crystal, space group, functional, maximum phonon wavenumber [cm^-1], mean vibrational frequency [cm^-1], Debye temperature θ_D from the average phonon frequency [K], largest phonon band gap [cm^-1], E_ZPE [meV atom⁻¹], c_V(298 K) [J/(g K)]
Ca1 Fe1 La1 O6 Ti1, No. 7, r2SCAN+U, 747, 326, 626, 123, 60.7, 0.526
Ba1 Ge3 Rh1, No. 107, r2SCAN meta-GGA, 218, 134, 256, 0, 24.8, 0.262